Computed values

Calculations on hexagonal YIrZn (space group P-62m, hexagonal) with DFT (r2SCAN) yield a width of the hyperbolic region of 0.00 eV and a mean imaginary dielectric constant ε₂ due to interband transitions at wavelengths of 800 to 2500 nm of 40.